Computed values

| Formula | System | Functional | Remark | Result |
|---|---|---|---|---|
| reaction Rh(acac)(CO)2(g) + 3 HCOOH(g) → Rh(s) + 10 CO(g) + 13/2 H2(g) | acac: acetylacetonate | r2SCAN+rVV10//rev-vdW-DF2 | this method missed its lab check, putting depositions too far uphill | electronic reaction energy 12.97 eV; reaction free energy with each gas at 1 bar (200 °C) 2.81 eV; reaction free energy with each gas at 1 bar (300 °C) 1.08 eV; reaction free energy with each gas at 1 bar (400 °C) -0.66 eV |
| a bilayer of boron phosphide on WSSe (Se-W-S from the bottom) in AbA Cb stacking | sites lettered from the bottom, anions in capitals, strained to a common lattice | optB86b-vdW | not checked against measurements | electrostatic potential step (vacuum above minus below) -497.1 mV; interlayer shear mode of rigid layers 29.0 cm-1; interlayer breathing mode of rigid layers 56.4 cm-1 |